Simulation summary

compound	symmetry	system	functional	remark	effective mass of electrons [mₑ]	observed
rhombohedral B₂NP	R3m	-	GFN1-xTB (tight binding)	-	0.70	-
GeSi4C5	I-4m2	+2.4% uniaxial strain along [110]	GFN1-xTB (tight binding)	-	0.42	-
HfSnS4	I212121	-	r2SCAN	-	0.34	-
monoclinic Ge₃SeSnTe₃	Cm	-	AM05	doubtful	0.21	-
rhombohedral HfLi₂MoO₆	R3	-	PBE	doubtful	1.48	-
rhombohedral LaNaS₂	R-3m	-	PBEsol	-	0.62	-
GaTe	-	nanosheet, -2% equibiaxial in-plane strain	PBEsol	-	0.27	-
orthorhombic perovskite BaO₃Ti	-	(001)-plane biaxial strain: -2.4%	PBEsol	-	0.63	BaO3Ti (P4mm): electron mass 6.5 m_e (n-type)
In2GaAlS6	R3	-	PBE	-	0.11	-
tetragonal Cd₂Te₃Zn	I-4m2	-	PBE+D3(BJ)	-	0.07	-
Hf3ZrO8	Amm2	-0.8% uniaxial strain along [100]	optB88-vdW	-	0.97	-
trigonal AlCu₂GaO₄	P-3m1	-	PBE+U	-	0.41	-